Relaxed structures from a DFT study of interstitial Cr in Bi3SbTe6 (R-3m)

They can include metastable forms and reference structures, such as a clean host or a free molecule. Learned potentials proposed many of the starting structures, and made any amorphous part.

A periodic cell (Bi18CrSb6Te36, charge +1, atomic moments summing to 4 μB), relaxed in r2SCAN+rVV10:
61
Lattice="-4.3691 -2.5225 -10.4233 8.7383 5.045 -10.4233 0 -15.1351 0" pbc="T T T"
Sb 4.4 -7.574 -18.873
Bi 4.339 0.044 -18.834
Te 2.122 -13.87 -17.108
Te 4.37 -9.989 -17.094
Te 2.244 -6.287 -17.121
Te 4.355 -2.516 -17.065
Cr 2.152 -3.797 -15.659
Te 4.366 -12.599 -14.251
Te -0.007 -12.68 -14.171
Te 2.235 -8.794 -14.158
Te 6.475 -8.771 -14.175
Te 4.312 -5.083 -14.156
Te -0.001 -5.028 -14.201
Te 6.618 -1.203 -14.189
Te 2.108 -1.258 -14.15
Bi 2.205 -11.364 -12.47
Bi -2.181 -11.338 -12.497
Bi 6.548 -11.32 -12.496
Bi 6.58 -3.742 -12.474
Bi 4.4 0.03 -12.48
Sb -0.033 -15.094 -12.406
Bi 0.014 -7.589 -12.43
Sb 4.36 -7.586 -12.408
Bi -2.205 -3.726 -12.422
Bi 2.154 -3.782 -12.33
Te 6.54 1.304 -10.451
Te -2.186 -13.861 -10.422
Te -0.003 -10.088 -10.422
Te 4.362 -10.074 -10.416
Te 8.726 -10.061 -10.417
Te -2.192 -6.291 -10.418
Te 2.178 -6.314 -10.395
Te 6.537 -6.274 -10.425
Te -0.021 -2.49 -10.387
Te 4.359 -2.507 -10.425
Te 2.192 1.261 -10.418
Bi 6.564 -1.237 -8.527
Bi 0.014 -12.639 -8.365
Sb 4.366 -12.547 -8.438
Bi -2.176 -8.851 -8.401
Bi 6.52 -8.776 -8.362
Sb -0.04 -5.039 -8.384
Bi 4.321 -5.046 -8.375
Bi 2.149 -1.269 -8.358
Bi -2.197 -16.382 -8.343
Bi 2.17 -8.824 -8.343
Te -2.237 -11.383 -6.685
Te 2.255 -11.371 -6.666
Te -0.018 -7.493 -6.659
Te -2.148 -3.81 -6.659
Te 2.108 -3.81 -6.651
Te 4.405 0.062 -6.682
Te 0.001 -15.125 -6.583
Te 4.352 -7.543 -6.59
Te -0.008 -10.067 -3.832
Te 2.13 -6.253 -3.755
Te 0.008 -2.557 -3.751
Te 2.227 -13.816 -3.736
Bi -0.017 -12.557 -2.057
Sb 0.023 -5.003 -2.036
Te 0.01 -7.567 -0.029

A periodic cell (Bi18CrSb6Te36, atomic moments summing to 3.5 μB), relaxed in r2SCAN+rVV10:
61
Lattice="-4.3691 -2.5225 -10.4233 8.7383 5.045 -10.4233 0 -15.1351 0" pbc="T T T"
Te 4.353 -4.98 -20.809
Sb 4.355 -7.539 -18.829
Bi 4.396 -0.006 -18.791
Te 2.158 -13.875 -17.129
Te 4.373 -9.992 -17.11
Te 2.226 -6.304 -17.092
Te 4.371 -2.485 -17.009
Te 4.397 -12.575 -14.276
Te 0.033 -5.017 -14.272
Te 2.287 -8.764 -14.187
Te 6.549 -8.762 -14.196
Te 4.403 -5.072 -14.185
Te 2.134 -1.183 -14.192
Te 6.614 -1.188 -14.163
Te -0.035 -12.62 -14.146
Bi 2.24 -11.299 -12.466
Bi 0.049 -7.529 -12.516
Sb 4.425 -7.525 -12.465
Bi -2.141 -3.78 -12.504
Bi 2.215 -3.748 -12.501
Bi 4.374 0.079 -12.502
Bi 6.598 3.807 -12.518
Bi -2.203 -11.303 -12.354
Bi 6.563 -3.714 -12.441
Sb 0.018 0.001 -12.416
Te 4.419 -10.082 -10.48
Te 2.201 -6.256 -10.475
Te -4.339 -17.637 -10.445
Te -2.169 -13.855 -10.393
Te 2.182 -13.822 -10.429
Te 0.012 -10.053 -10.436
Te -2.149 -6.287 -10.44
Te 6.574 -6.269 -10.431
Te 0.018 -2.489 -10.432
Te 4.376 -2.472 -10.427
Te 6.571 1.294 -10.435
Bi 2.229 -8.801 -8.514
Sb 0.014 -4.963 -8.464
Sb 4.448 2.523 -8.476
Bi -2.173 -16.362 -8.366
Bi -0.015 -12.575 -8.359
Bi -2.205 -8.808 -8.389
Bi 6.579 -8.823 -8.425
Bi 4.358 -4.985 -8.423
Bi 2.177 -1.196 -8.364
Bi 6.541 -1.217 -8.342
Te -2.251 -11.344 -6.672
Te 0.072 -7.482 -6.72
Te -2.101 -3.79 -6.677
Te 2.142 -3.763 -6.681
Te 4.37 0.137 -6.663
Te 0.009 -15.088 -6.599
Te 2.218 -11.281 -6.638
Te 4.375 -7.54 -6.64
Cr 2.196 -8.79 -5.21
Te 2.26 -13.821 -3.76
Te 0.025 -10.045 -3.809
Te 2.186 -6.304 -3.816
Te 0.029 -2.588 -3.778
Bi 0.047 -12.599 -2.022
Sb -0.045 -4.973 -1.971

A periodic cell (Bi18CrSb6Te36, charge +1, atomic moments summing to 4 μB), relaxed in r2SCAN+rVV10:
61
Lattice="-4.3691 -2.5225 -10.4233 8.7383 5.045 -10.4233 0 -15.1351 0" pbc="T T T"
Sb 4.326 -7.583 -18.837
Bi 4.372 -0.037 -18.828
Te 4.35 -10.035 -17.122
Te 2.214 -6.337 -17.119
Te 2.132 1.227 -17.144
Te 4.359 -2.525 -17.046
Te 4.359 -12.6 -14.291
Te -0.006 -5.046 -14.293
Te -0.048 -12.658 -14.195
Te 2.251 -8.784 -14.234
Te 6.507 -8.79 -14.22
Te 4.37 -5.092 -14.223
Te 2.101 -1.208 -14.211
Te 6.59 -1.218 -14.195
Bi 2.213 -11.318 -12.513
Bi 0.032 -7.549 -12.521
Sb 4.393 -7.54 -12.506
Bi -2.165 -3.81 -12.512
Bi 2.177 -3.766 -12.537
Bi 6.526 -3.746 -12.469
Bi 4.349 0.045 -12.514
Bi 6.561 3.782 -12.538
Bi -2.214 -11.363 -12.36
Sb -0.009 -0.033 -12.438
Te 2.166 -13.849 -10.459
Te -0.01 -10.086 -10.457
Te 4.38 -10.1 -10.494
Te -2.182 -6.322 -10.46
Te 2.174 -6.282 -10.499
Te 6.546 -6.302 -10.459
Te -0.008 -2.519 -10.458
Te 4.354 -2.507 -10.459
Te 6.546 1.265 -10.456
Te -2.193 -13.89 -10.423
Te 8.709 -2.505 -10.427
Bi 2.193 -8.82 -8.56
Sb -0.008 -5.005 -8.481
Sb 4.397 2.512 -8.485
Bi -0.05 -12.625 -8.406
Bi -2.229 -8.852 -8.399
Bi 6.559 -8.862 -8.445
Bi 4.337 -5.012 -8.449
Bi -2.193 -1.271 -8.379
Bi 6.53 -1.252 -8.379
Bi 2.148 -1.226 -8.404
Te -2.265 -11.39 -6.686
Te 2.245 -11.337 -6.732
Te 4.352 -7.569 -6.678
Te 0.036 -7.514 -6.728
Te -2.116 -3.827 -6.711
Te 2.116 -3.8 -6.725
Te 4.357 0.094 -6.709
Te -0.01 -15.124 -6.627
Cr 2.183 -8.825 -5.244
Te -0.002 -10.079 -3.815
Te 2.102 -6.316 -3.77
Te -0.006 -2.601 -3.788
Te 2.236 1.283 -3.773
Bi 0.015 -12.642 -2.049
Sb -0.042 -5.024 -2.016
Te -0.001 -0.006 -0.034

A periodic cell (Bi18CrSb6Te36, charge -1, atomic moments summing to 3 μB), relaxed in r2SCAN+rVV10:
61
Lattice="-4.3691 -2.5225 -10.4233 8.7383 5.045 -10.4233 0 -15.1351 0" pbc="T T T"
Sb 4.383 -7.588 -18.831
Bi 4.4 -0.068 -18.833
Te 4.36 -10.017 -17.092
Te 2.203 -6.318 -17.08
Te 2.14 1.235 -17.13
Te 4.359 -2.528 -16.994
Te 0.014 -5.041 -14.274
Te 0.002 -12.616 -14.214
Te 2.275 -8.789 -14.189
Te 6.498 -8.782 -14.177
Te 4.372 -5.066 -14.189
Te 2.18 -1.254 -14.214
Te 6.628 -1.203 -14.191
Te 4.388 2.533 -14.239
Bi 2.212 -11.357 -12.467
Bi -2.211 -11.322 -12.467
Bi 0.026 -7.566 -12.508
Bi 2.198 -3.82 -12.463
Bi 6.57 -3.762 -12.509
Bi 4.379 0.027 -12.467
Bi 6.57 3.793 -12.474
Sb 4.381 -7.589 -12.439
Bi -2.141 -3.843 -12.442
Sb -0.014 -0.009 -12.35
Te -2.192 -13.868 -10.404
Te 0.007 -10.102 -10.425
Te 4.369 -10.081 -10.444
Te -2.168 -6.331 -10.425
Te 2.185 -6.305 -10.425
Te 6.54 -6.28 -10.424
Te 0.001 -2.531 -10.405
Te 4.364 -2.508 -10.423
Te 2.185 1.262 -10.425
Te 6.563 1.255 -10.446
Sb 4.385 2.531 -8.5
Bi -0.009 -12.639 -8.383
Bi 2.173 -8.79 -8.386
Bi 6.513 -8.769 -8.408
Sb -0.011 -5.022 -8.409
Bi -2.199 -1.269 -8.374
Bi 2.157 -1.254 -8.383
Bi 6.583 -1.29 -8.383
Bi -2.199 -8.849 -8.339
Bi 4.345 -5.045 -8.34
Te -2.257 -11.41 -6.659
Te -0.002 -7.546 -6.659
Te -2.128 -3.83 -6.672
Te 2.096 -3.822 -6.66
Te 2.188 -11.356 -6.637
Te 4.357 -7.57 -6.575
Te -0.017 -0.009 -6.609
Te 4.369 0.006 -6.637
Cr 4.367 -12.611 -5.215
Te 0.011 -10.083 -3.855
Te 2.168 -6.294 -3.769
Te 0.01 -2.595 -3.757
Te 2.229 1.288 -3.72
Bi -0.029 -12.544 -2.016
Sb -0.011 -5.024 -2.019
Te 0.001 -7.567 -0.001
Te 0.002 0 -0.001

A periodic cell (Bi36CrSb12Te72, charge +2, atomic moments summing to 3.4 μB), relaxed in r2SCAN+rVV10:
121
Lattice="-4.3691 -12.6126 10.4233 -13.1074 2.5225 10.4233 -13.1074 -2.5225 -10.4233" pbc="T T T"
Te -15.334 -3.817 -6.694
Te -17.468 -2.593 -3.763
Te -13.127 -2.523 -3.802
Te -15.331 -6.267 -3.738
Te -10.848 -6.265 -3.662
Te -8.737 -2.678 -3.691
Bi -15.286 -8.83 -2.058
Sb -17.468 -5.048 -2.061
Bi -19.669 -1.266 -2.085
Bi -13.126 -4.997 -2.002
Bi -15.301 -1.261 -2.044
Bi -11.005 -1.264 -2.013
Bi -6.469 -1.254 -2.005
Sb -8.746 -5.054 -1.762
Te -15.292 -11.346 0.008
Te -17.483 -7.558 0.022
Te -13.1 -7.565 0.007
Te -8.744 -7.586 0.047
Te -21.847 -7.545 0.003
Te -19.649 -3.787 -0.041
Te -15.29 -3.783 0.002
Te -10.935 -3.781 0.043
Te -6.551 -3.785 0.038
Te -26.196 -0.005 0
Te -17.485 -0.001 -0.006
Te -13.102 -0.009 -0.022
Te -8.741 -0.019 -0.004
Te -4.374 -0.012 -0.018
Sb -21.835 -2.512 1.764
Bi -19.643 -13.845 2.041
Bi -15.249 -13.802 2.002
Bi -21.847 -10.087 2.025
Sb -17.476 -10.078 2.01
Bi -13.105 -10.084 2.048
Bi -24.116 -6.311 2.006
Bi -19.581 -6.306 2.016
Bi -15.284 -6.306 2.047
Bi -26.227 -2.58 2.017
Bi -17.456 -2.572 2.003
Bi -10.917 -6.301 2.087
Bi -6.559 -6.303 2.085
Sb -13.113 -2.518 2.065
Bi -8.735 -2.52 2.084
Sb -4.358 -2.514 2.059
Te -17.465 -12.548 3.726
Te -24.095 -8.852 3.722
Te -19.602 -8.852 3.729
Te -15.354 -8.865 3.744
Te -21.847 -4.885 3.692
Te -23.922 -1.311 3.679
Te -19.733 -1.301 3.662
Te -15.255 -1.298 3.74
Te -21.84 -12.603 3.786
Te -13.104 -12.606 3.807
Te -10.866 -8.873 3.767
Te -6.608 -8.873 3.763
Te -26.243 -5.059 3.8
Te -17.46 -5.045 3.805
Te -13.115 -4.974 3.765
Te -8.742 -5.042 3.836
Te -4.368 -4.976 3.76
Te -10.986 -1.286 3.761
Te -6.489 -1.282 3.757
Cr -21.843 -2.52 5.211
Te -21.85 -7.575 6.621
Te -13.114 -7.572 6.633
Te -4.367 -7.56 6.63
Te -17.45 0.012 6.626
Te -8.738 -0.001 6.589
Te -24.089 -11.305 6.656
Te -19.601 -11.316 6.678
Te -15.357 -11.332 6.697
Te -10.86 -11.328 6.697
Te -6.606 -11.313 6.684
Te -26.203 -7.616 6.683
Te -17.491 -7.632 6.696
Te -8.738 -7.632 6.693
Te -10.989 -3.763 6.669
Te -6.487 -3.759 6.668
Te -19.766 -3.731 6.748
Te -15.249 -3.747 6.696
Te -13.112 -0.067 6.666
Bi -8.743 -2.525 8.34
Bi -10.921 1.26 8.34
Sb -26.217 -10.084 8.361
Bi -21.85 -10.097 8.375
Sb -17.482 -10.103 8.414
Bi -13.108 -10.091 8.394
Sb -8.734 -10.086 8.412
Bi -4.373 -10.08 8.383
Bi -23.999 -6.351 8.42
Bi -19.705 -6.377 8.424
Bi -15.312 -6.334 8.382
Bi -10.932 -6.32 8.39
Bi -6.553 -6.314 8.387
Bi -17.463 -2.465 8.411
Sb -13.118 -2.529 8.37
Bi -15.276 1.273 8.387
Te -26.213 -12.589 10.379
Te -24.03 -8.828 10.424
Te -19.664 -8.835 10.413
Te -15.294 -8.83 10.428
Te -10.922 -8.829 10.423
Te -6.555 -8.831 10.415
Te -17.497 -5.043 10.426
Te -13.101 -5.033 10.443
Te -15.291 -1.261 10.425
Te -10.928 -1.261 10.386
Bi -24.063 -11.305 12.427
Sb -13.111 -7.576 12.432
Bi -19.667 -11.35 12.481
Bi -15.293 -11.345 12.463
Bi -10.914 -11.338 12.458
Sb -21.842 -7.572 12.487
Bi -17.475 -7.58 12.465
Bi -15.309 -3.797 12.462
Te -17.481 -10.098 14.22
Te -21.856 -10.043 14.162
Te -13.106 -10.027 14.157
Te -15.239 -6.348 14.161
Te -15.238 -8.782 17.086

A periodic cell (Bi36CrSb12Te72, charge +1, atomic moments summing to 4.1 μB), relaxed in r2SCAN+rVV10:
121
Lattice="-4.3691 -12.6126 10.4233 -13.1074 2.5225 10.4233 -13.1074 -2.5225 -10.4233" pbc="T T T"
Te -15.339 -3.817 -6.708
Te -13.114 -2.515 -3.788
Te -15.34 -6.262 -3.728
Te -10.845 -6.264 -3.687
Te -17.468 -2.591 -3.745
Te -8.744 -2.605 -3.679
Bi -19.666 -1.264 -2.064
Bi -15.293 -8.83 -2.045
Sb -17.473 -5.049 -2.038
Bi -13.127 -4.999 -2.008
Bi -15.293 -1.259 -2.035
Bi -10.976 -1.255 -2.001
Bi -6.506 -1.256 -2.001
Sb -8.739 -5.043 -1.827
Te -15.289 -11.347 -0.007
Te -17.472 -7.566 -0.005
Te -13.098 -7.562 -0.002
Te -8.741 -7.572 0.028
Te -19.657 -3.785 -0.025
Te -15.29 -3.783 0.001
Te -10.928 -3.78 0.029
Te -6.552 -3.784 0.025
Te -17.484 -0.004 0.002
Te -13.115 -0.001 0.009
Te -8.741 -0.006 0.01
Te -4.366 0.001 0.001
Sb -21.845 -2.524 1.831
Bi -19.656 -13.854 2.026
Bi -15.267 -13.819 2.001
Bi -21.842 -10.092 2.021
Sb -17.476 -10.085 1.996
Bi -13.109 -10.085 2.036
Bi -24.079 -6.312 1.999
Bi -19.61 -6.313 2.002
Bi -15.292 -6.309 2.035
Bi -26.232 -2.561 2.004
Bi -17.456 -2.568 2.007
Sb -13.109 -2.515 2.042
Sb -4.362 -2.511 2.033
Bi -10.919 -6.302 2.065
Bi -6.555 -6.302 2.066
Bi -8.735 -2.522 2.066
Te -17.465 -12.537 3.716
Te -24.092 -8.857 3.711
Te -19.594 -8.857 3.714
Te -15.356 -8.865 3.729
Te -10.866 -8.869 3.748
Te -6.61 -8.87 3.749
Te -21.844 -4.964 3.681
Te -13.116 -4.975 3.745
Te -4.359 -4.971 3.741
Te -23.955 -1.297 3.682
Te -19.737 -1.304 3.689
Te -15.245 -1.305 3.729
Te -10.987 -1.288 3.748
Te -6.484 -1.286 3.743
Te -21.834 -12.601 3.782
Te -13.11 -12.601 3.789
Te -17.47 -5.053 3.787
Te -26.217 -5.049 3.783
Te -8.738 -5.043 3.813
Cr -21.846 -2.523 5.21
Te -21.844 -7.58 6.634
Te -13.119 -7.579 6.636
Te -4.364 -7.565 6.622
Te -17.478 0 6.639
Te -8.738 0 6.607
Te -24.088 -11.312 6.675
Te -19.597 -11.317 6.693
Te -15.361 -11.324 6.71
Te -10.864 -11.325 6.708
Te -6.619 -11.315 6.693
Te -26.202 -7.632 6.695
Te -17.491 -7.644 6.707
Te -8.741 -7.642 6.696
Te -15.244 -3.75 6.706
Te -10.992 -3.758 6.682
Te -6.488 -3.754 6.678
Te -19.738 -3.748 6.745
Te -13.118 -0.073 6.684
Sb -26.218 -10.088 8.384
Bi -21.845 -10.096 8.386
Sb -17.48 -10.096 8.427
Bi -13.111 -10.088 8.399
Sb -8.739 -10.089 8.42
Bi -4.373 -10.078 8.38
Bi -24.002 -6.351 8.416
Bi -19.688 -6.361 8.423
Bi -15.297 -6.327 8.394
Bi -10.936 -6.322 8.388
Bi -6.545 -6.317 8.382
Bi -17.459 -2.487 8.42
Sb -13.116 -2.533 8.393
Bi -8.741 -2.522 8.356
Bi -15.296 1.264 8.388
Bi -10.921 1.257 8.357
Te -26.214 -12.607 10.398
Te -24.029 -8.829 10.424
Te -19.668 -8.834 10.433
Te -15.298 -8.833 10.429
Te -10.922 -8.83 10.423
Te -6.549 -8.828 10.412
Te -17.487 -5.048 10.429
Te -13.112 -5.045 10.423
Te -8.736 -5.041 10.408
Te -15.292 -1.261 10.424
Te -10.924 -1.262 10.396
Bi -24.058 -11.307 12.432
Sb -13.107 -7.572 12.422
Bi -19.662 -11.349 12.469
Bi -15.3 -11.341 12.464
Bi -10.912 -11.338 12.459
Sb -21.841 -7.569 12.465
Bi -17.472 -7.579 12.464
Bi -15.291 -3.789 12.458
Te -17.482 -10.092 14.221
Te -21.86 -10.024 14.155
Te -13.104 -10.016 14.152
Te -15.225 -6.343 14.152
Te -15.234 -8.788 17.098
Te -17.467 -10.091 20.836

A periodic cell (Bi36CrSb12Te72, charge +3, atomic moments summing to 2.7 μB), relaxed in r2SCAN+rVV10:
121
Lattice="-4.3691 -12.6126 10.4233 -13.1074 2.5225 10.4233 -13.1074 -2.5225 -10.4233" pbc="T T T"
Te -15.324 -3.819 -6.699
Te -17.465 -2.601 -3.764
Te -13.134 -2.504 -3.788
Te -15.319 -6.263 -3.73
Te -10.78 -6.225 -3.668
Te -8.734 -2.705 -3.656
Bi -15.274 -8.819 -2.061
Sb -17.476 -5.05 -2.073
Bi -19.672 -1.27 -2.093
Bi -13.118 -4.958 -2.006
Bi -15.315 -1.248 -2.035
Bi -11.005 -1.244 -1.996
Bi -6.461 -1.237 -1.986
Sb -8.729 -5.033 -1.697
Te -19.639 -3.796 -0.056
Te -15.289 -11.351 0.018
Te -17.478 -7.568 0.025
Te -13.085 -7.555 -0.002
Te -21.844 -7.547 -0.001
Te -15.29 -3.783 0.001
Te -26.19 -0.008 0.003
Te -17.5 -0.012 0.003
Te -8.741 -0.02 0.002
Te -4.371 -0.011 -0.015
Te -8.741 -7.593 0.06
Te -10.941 -3.772 0.056
Te -6.538 -3.777 0.055
Sb -21.852 -2.53 1.696
Bi -19.635 -13.844 2.035
Bi -15.253 -13.776 1.985
Bi -21.847 -10.087 2.017
Sb -17.474 -10.076 2.001
Bi -13.105 -10.058 2.037
Bi -24.122 -6.328 1.987
Bi -19.577 -6.324 1.998
Bi -15.269 -6.319 2.036
Bi -26.23 -2.595 2.011
Bi -17.463 -2.609 2.005
Bi -10.912 -6.297 2.093
Bi -6.549 -6.304 2.097
Sb -13.105 -2.515 2.074
Bi -8.731 -2.51 2.096
Sb -4.351 -2.508 2.07
Te -17.461 -12.546 3.722
Te -24.095 -8.852 3.713
Te -19.598 -8.853 3.718
Te -15.354 -8.865 3.739
Te -21.848 -4.858 3.653
Te -23.872 -1.337 3.66
Te -19.799 -1.339 3.671
Te -15.265 -1.306 3.731
Te -21.831 -12.601 3.777
Te -13.111 -12.579 3.794
Te -10.863 -8.872 3.768
Te -6.605 -8.878 3.767
Te -26.24 -5.067 3.783
Te -17.45 -5.062 3.79
Te -13.117 -4.966 3.764
Te -8.734 -5.038 3.836
Te -4.357 -4.972 3.762
Te -10.989 -1.277 3.763
Te -6.48 -1.278 3.758
Cr -21.844 -2.52 5.211
Te -21.844 -7.6 6.631
Te -13.121 -7.576 6.648
Te -4.363 -7.562 6.64
Te -17.451 0.02 6.643
Te -8.743 -0.006 6.588
Te -24.092 -11.309 6.653
Te -19.599 -11.316 6.685
Te -15.356 -11.33 6.706
Te -10.861 -11.328 6.708
Te -6.613 -11.31 6.692
Te -26.193 -7.611 6.689
Te -17.496 -7.632 6.702
Te -8.74 -7.64 6.698
Te -10.996 -3.766 6.669
Te -6.486 -3.767 6.665
Te -15.26 -3.748 6.704
Te -13.119 -0.073 6.663
Te -19.815 -3.706 6.764
Sb -26.22 -10.092 8.346
Bi -8.745 -2.534 8.33
Bi -10.928 1.26 8.328
Bi -21.851 -10.123 8.384
Sb -17.48 -10.104 8.421
Bi -13.107 -10.092 8.406
Sb -8.737 -10.084 8.42
Bi -4.374 -10.083 8.383
Bi -23.966 -6.365 8.416
Bi -19.703 -6.402 8.441
Bi -15.32 -6.337 8.39
Bi -10.933 -6.324 8.391
Bi -6.554 -6.319 8.387
Bi -17.463 -2.451 8.416
Sb -13.126 -2.537 8.358
Bi -15.27 1.28 8.391
Te -26.212 -12.58 10.364
Te -17.475 -12.614 10.396
Te -24.029 -8.828 10.423
Te -19.666 -8.831 10.403
Te -15.297 -8.829 10.428
Te -10.923 -8.83 10.424
Te -6.552 -8.833 10.415
Te -17.501 -5.039 10.421
Te -13.104 -5.033 10.44
Te -15.291 -1.261 10.426
Te -10.936 -1.267 10.372
Bi -24.095 -11.291 12.434
Sb -13.109 -7.576 12.425
Bi -19.679 -11.362 12.485
Bi -15.293 -11.338 12.461
Bi -10.912 -11.334 12.459
Sb -21.84 -7.563 12.498
Bi -17.473 -7.576 12.463
Bi -15.314 -3.804 12.459
Te -17.484 -10.095 14.208
Te -21.866 -10.043 14.158
Te -13.107 -10.019 14.151
Te -15.233 -6.351 14.154
Te -15.242 -8.78 17.08

A periodic cell (Bi18CrSb6Te36, charge +3, net moment 3 μB), relaxed in HSE06:
61
Lattice="-4.3691 -2.5225 -10.4233 8.7383 5.045 -10.4233 0 -15.1351 0" pbc="T T T"
Sb 4.33 -7.542 -18.766
Bi 4.44 -0.063 -18.826
Te 2.059 1.188 -17.182
Te 4.331 -10.017 -17.08
Te 2.232 -6.292 -17.121
Te 4.402 -2.535 -17.088
Te 4.427 2.555 -14.25
Te 2.26 -8.792 -14.177
Te 6.51 -8.76 -14.192
Te -0.005 -5.081 -14.185
Te 4.334 -5.078 -14.152
Te 6.623 -1.216 -14.177
Te 0.015 -12.781 -14.099
Te 2.05 -1.161 -14.101
Bi 2.323 -11.319 -12.459
Bi 0.038 -7.613 -12.466
Sb 4.368 -7.521 -12.505
Bi 6.533 -3.731 -12.465
Bi 4.464 0.103 -12.461
Bi 6.608 3.813 -12.517
Bi -2.246 -11.375 -12.438
Bi -2.164 -3.875 -12.447
Bi 2.132 -3.821 -12.441
Sb 0.004 0.002 -12.215
Te 4.378 -10.073 -10.492
Te 6.572 1.259 -10.491
Te -2.201 -13.871 -10.358
Te 0.021 -10.125 -10.425
Te -2.182 -6.309 -10.424
Te 2.185 -6.305 -10.425
Te 6.552 -6.303 -10.424
Te -0.006 -2.539 -10.358
Te 4.349 -2.487 -10.425
Te 2.185 1.261 -10.424
Sb 4.367 2.521 -8.632
Bi -0.094 -12.714 -8.389
Bi -2.163 -8.883 -8.383
Bi 2.237 -8.785 -8.414
Bi 6.535 -8.736 -8.397
Bi 4.335 -4.999 -8.385
Bi 2.05 -1.29 -8.386
Bi 6.617 -1.236 -8.413
Sb 0.004 -5.089 -8.342
Bi -2.235 -1.291 -8.333
Te -2.253 -11.398 -6.672
Te 2.323 -11.449 -6.749
Te 0.035 -7.533 -6.698
Te 4.374 -7.531 -6.664
Te -2.14 -3.853 -6.658
Te 2.113 -3.819 -6.671
Te 4.355 0.168 -6.749
Te -0.056 -0.031 -6.598
Cr 4.366 -12.609 -5.213
Te -0.031 -10.077 -3.763
Te 0.041 -2.596 -3.768
Te 2.309 -13.798 -3.666
Te 2.138 -6.319 -3.728
Sb 0.038 -5.07 -2.082
Bi -0.07 -12.549 -2.027
Te 0.001 -7.568 -0.001
Te 0.001 0 -0.001

A periodic cell (Bi18CrSb6Te36, charge +2, net moment 4 μB), relaxed in HSE06:
61
Lattice="-4.3691 -2.5225 -10.4233 8.7383 5.045 -10.4233 0 -15.1351 0" pbc="T T T"
Sb 4.343 -7.559 -18.773
Bi 4.418 -0.072 -18.834
Te 2.063 1.192 -17.159
Te 4.346 -10.02 -17.099
Te 2.24 -6.318 -17.125
Te 4.387 -2.54 -17.079
Te 2.25 -8.798 -14.173
Te 6.505 -8.773 -14.174
Te 0.007 -5.071 -14.194
Te 6.612 -1.218 -14.173
Te 4.4 2.54 -14.227
Te 0.001 -12.699 -14.084
Te 4.354 -5.098 -14.149
Te 2.11 -1.216 -14.086
Bi 2.272 -11.331 -12.458
Bi 0.04 -7.589 -12.476
Sb 4.375 -7.539 -12.494
Bi 6.555 -3.738 -12.478
Bi 4.429 0.066 -12.458
Bi 6.591 3.805 -12.5
Bi -2.229 -11.352 -12.425
Bi -2.145 -3.862 -12.439
Bi 2.162 -3.821 -12.427
Sb 0.007 0.004 -12.253
Te 4.381 -10.079 -10.453
Te 6.567 1.266 -10.454
Te -2.196 -13.878 -10.395
Te 0.012 -10.11 -10.426
Te -2.188 -6.299 -10.424
Te 2.186 -6.305 -10.425
Te 6.558 -6.312 -10.425
Te -0.01 -2.531 -10.396
Te 4.359 -2.502 -10.425
Te 2.185 1.261 -10.425
Sb 4.363 2.518 -8.592
Bi -0.059 -12.679 -8.392
Bi -2.186 -8.873 -8.372
Bi 2.209 -8.787 -8.427
Bi 6.515 -8.75 -8.412
Bi 4.33 -5.023 -8.374
Bi -2.218 -1.28 -8.351
Bi 2.098 -1.28 -8.392
Bi 6.602 -1.26 -8.428
Sb -0.005 -5.072 -8.35
Te 2.261 -11.394 -6.763
Te 4.371 0.087 -6.764
Te -2.241 -11.393 -6.675
Te 0.017 -7.514 -6.7
Te 4.364 -7.54 -6.657
Te -2.134 -3.838 -6.675
Te 2.121 -3.813 -6.674
Te -0.028 -0.017 -6.622
Cr 4.367 2.522 -5.215
Te -0.017 -10.072 -3.772
Te 2.131 -6.294 -3.723
Te 0.025 -2.592 -3.749
Te 2.306 1.331 -3.689
Sb 0.028 -5.054 -2.071
Bi -0.048 -12.54 -2.016
Te 0.001 -7.567 -0.002
Te 0.001 0.001 -0.002

A periodic cell (Bi18CrSb6Te36, charge +1, net moment 5 μB), relaxed in HSE06:
61
Lattice="-4.3691 -2.5225 -10.4233 8.7383 5.045 -10.4233 0 -15.1351 0" pbc="T T T"
Sb 4.344 -7.572 -18.793
Bi 4.4 -0.054 -18.836
Te 2.127 1.227 -17.182
Te 4.357 -10.02 -17.112
Te 2.242 -6.333 -17.126
Te 4.373 -2.535 -17.07
Te 2.249 -8.797 -14.162
Te 6.502 -8.783 -14.162
Te 0.01 -5.058 -14.202
Te 6.613 -1.219 -14.163
Te 4.395 2.537 -14.219
Te -0.014 -12.687 -14.107
Te 4.365 -5.107 -14.147
Te 2.115 -1.234 -14.108
Bi 2.249 -11.338 -12.459
Bi 0.03 -7.568 -12.473
Sb 4.389 -7.547 -12.478
Bi 6.57 -3.757 -12.475
Bi 4.412 0.05 -12.459
Bi 6.578 3.798 -12.483
Bi -2.222 -11.336 -12.429
Bi -2.151 -3.836 -12.437
Bi 2.179 -3.822 -12.43
Sb -0.001 0 -12.313
Te -2.19 -13.874 -10.406
Te 0.007 -10.102 -10.425
Te 4.374 -10.084 -10.443
Te -2.177 -6.318 -10.424
Te 2.185 -6.306 -10.425
Te 6.548 -6.293 -10.424
Te -0.004 -2.528 -10.406
Te 4.363 -2.509 -10.425
Te 2.185 1.262 -10.425
Te 6.56 1.262 -10.443
Sb 4.371 2.524 -8.537
Bi -0.042 -12.661 -8.391
Bi -2.199 -8.854 -8.374
Bi 2.192 -8.789 -8.419
Bi 6.522 -8.775 -8.412
Sb -0.018 -5.064 -8.371
Bi 4.34 -5.043 -8.376
Bi -2.207 -1.274 -8.366
Bi 2.122 -1.273 -8.391
Bi 6.593 -1.275 -8.42
Te -2.242 -11.392 -6.686
Te 2.256 -11.377 -6.741
Te 0.005 -7.504 -6.702
Te -2.131 -3.829 -6.687
Te 2.121 -3.814 -6.687
Te 4.384 0.075 -6.742
Te 4.36 -7.553 -6.647
Te -0.024 -0.014 -6.63
Cr 4.369 2.523 -5.213
Te -0.003 -10.076 -3.779
Te 2.243 -13.838 -3.668
Te 2.128 -6.278 -3.723
Te 0.014 -2.591 -3.737
Sb 0.027 -5.04 -2.056
Bi -0.029 -12.558 -2.013
Te 0.001 -7.567 -0.001
Te 0.001 0 -0.001
